As4CdSn2Zn (space group I-4), at 4.5 GPa
functional: PET-OMat-S (machine-learned potential)
remark: without LO-TO splitting
highest phonon wavenumber at q = 0 (without LO–TO splitting): 242 cm^-1

HgMg3S2Te2 (space group P3m1)
functional: DFT (r2SCAN)
remark: without LO-TO splitting
highest phonon wavenumber at q = 0 (without LO–TO splitting): 363 cm^-1

Ru5Si4Ti (space group P4/mmm)
functional: DFT-PBEsol
remark: without LO-TO splitting
highest phonon wavenumber at q = 0 (without LO–TO splitting): 464 cm^-1

InAl4P4Sb (space group R3m)
functional: DFT (LDA)
remark: without LO-TO splitting
highest phonon wavenumber at q = 0 (without LO–TO splitting): 463 cm^-1

MoNTi (space group P4/nmm)
functional: PET-MAD-S 1.6 (machine-learned potential)
remark: without LO-TO splitting
highest phonon wavenumber at q = 0 (without LO–TO splitting): 647 cm^-1

AcBLi2SSe3 (space group Cm)
functional: DFT-PBEsol
remark: without LO-TO splitting
highest phonon wavenumber at q = 0 (without LO–TO splitting): 635 cm^-1

HfPbS3Te (space group P3m1)
functional: rVV10
remark: without LO-TO splitting
highest phonon wavenumber at q = 0 (without LO–TO splitting): 306 cm^-1

AlAuGa2Ge2Sc3 (space group Amm2)
functional: PET-OMAD-S (machine-learned potential)
remark: without LO-TO splitting
highest phonon wavenumber at q = 0 (without LO–TO splitting): 318 cm^-1

zinc hexafluorotitanate (space group Fm-3m), +3% biaxial strain in the (001) plane, other dimensions held
functional: DFT-PBEsol
remark: without LO-TO splitting
highest phonon wavenumber at q = 0 (without LO–TO splitting): 621 cm^-1

HfS2Se4Zr2 (space group P3m1), +0.75% biaxial strain in the (0001) plane
functional: rVV10
remark: without LO-TO splitting
highest phonon wavenumber at q = 0 (without LO–TO splitting): 298 cm^-1

HfMoP3Ta (space group R3)
functional: DFT-PBEsol
remark: without LO-TO splitting
highest phonon wavenumber at q = 0 (without LO–TO splitting): 392 cm^-1

Cl3Sn (space group C2/m), at 4 GPa
functional: rVV10
remark: doubtful: the cells may differ in a second way, such as a distortion that only some of them made, so their differences needn't come from the stated change; without LO-TO splitting
highest phonon wavenumber at q = 0 (without LO–TO splitting): 351 cm^-1

KAuSe (space group Cmcm)
functional: hybrid DFT (HSE06)
remark: without LO-TO splitting
highest phonon wavenumber at q = 0 (without LO–TO splitting): 230 cm^-1

Ga2O7Si2 (space group C2/m)
functional: DFT (r2SCAN)
remark: without LO-TO splitting
highest phonon wavenumber at q = 0 (without LO–TO splitting): 1234 cm^-1

MoNbNi (space group Ima2)
functional: DFT-PBEsol
remark: without LO-TO splitting
highest phonon wavenumber at q = 0 (without LO–TO splitting): 341 cm^-1

Mg2EuAs2 (space group P-3m1), -0.5% biaxial strain in the (0001) plane
functional: DFT (r2SCAN)
remark: without LO-TO splitting
highest phonon wavenumber at q = 0 (without LO–TO splitting): 278 cm^-1

AlMnSn (space group Pnma), +0.8% biaxial strain in the (001) plane
functional: hybrid DFT (HSE06)
remark: without LO-TO splitting
highest phonon wavenumber at q = 0 (without LO–TO splitting): 395 cm^-1

Ti4RuPd (space group P4/mmm), -3% biaxial strain in the (001) plane, other dimensions held
functional: HISS
remark: without LO-TO splitting
highest phonon wavenumber at q = 0 (without LO–TO splitting): 387 cm^-1

AgCsMgTe2 (space group I-4m2)
functional: DFT-PBEsol
remark: without LO-TO splitting
highest phonon wavenumber at q = 0 (without LO–TO splitting): 253 cm^-1

Ba2OSnSr (space group P4/mmm)
functional: hybrid DFT (HSE06)
remark: without LO-TO splitting
highest phonon wavenumber at q = 0 (without LO–TO splitting): 203 cm^-1

Al3GaN2P2 (space group Cmm2)
functional: DFT (r2SCAN)
remark: without LO-TO splitting
highest phonon wavenumber at q = 0 (without LO–TO splitting): 552 cm^-1

N3Ti2W2 (space group I4/mmm)
functional: PET-OMat-S (machine-learned potential)
remark: without LO-TO splitting
highest phonon wavenumber at q = 0 (without LO–TO splitting): 714 cm^-1

rhombohedral Ca3SiO5 (space group R3m)
functional: rigid-ion Morse (force field)
remark: without LO-TO splitting
highest phonon wavenumber at q = 0 (without LO–TO splitting): 972 cm^-1

GeNiZr half-Heusler, -1.5% biaxial strain in the (001) plane
functional: DFT (r2SCAN)
remark: without LO-TO splitting
highest phonon wavenumber at q = 0 (without LO–TO splitting): 259 cm^-1